Formula & Space group & System & Theory & Remark & Lu 4d binding energy minus that of lutetium substituting for hafnium in charge state -1 [eV] \\
\hline
monoclinic hafnium oxide & P2$_{1}$/c & Lu$_{Hf}$-F$_{i}$, charge -2, atom: Lu with 7 O at 2.17 to 2.41 Å and 1 F at 2.44 Å, part of the defect & PBEsol ΔSCF on r2SCAN geometries & such values missed their lab check, which had only other elements & 0.08 \\